Computed values

r²SCAN+rVV10 gives F2 adsorbed on bare monoclinic HfO2(-111) (coverage 0.76 per nm², reacted: split into 2 × F (on Hf), 1 F-F bond opened) a shortest bond from adsorbate F to surface Hf of 2.05 Å.